Crystal	Symmetry	Theory	Calculated minimum direct energy gap [eV]	experimental value
rocksalt silver chloride	Fm-3m	r²SCAN	3.545	smallest direct gap = 5.15 eV